Calculated properties

Compound; System; Method; Remark; E(initial) w.r.t. isolated neutral DB + gas-phase H2 + hole at E_VBM(Si) [eV]
threefold-coordinated Si atom with one dangling bond and three Si neighbours, near the interface between HfSiO4 and Si(001); 0.6 Å into the Si from interface 1, the upper (001) face of Si against HfSiO4, total charge +1, reaction: Si-H + H on an anion → bare Si + H2; DFT (r2SCAN); "one path at one site in one model; the H2 is bound to the site; the reactants have a lower arrangement; the same calculation in HSE06 missed its lab check"; -0.31